Computed values

* MgZn$_2$O$_3$ [I4/mmm]: PBE (remark: doubtful: it includes the strain energy of another functional's geometry) energy of formation -1.76 eV/atom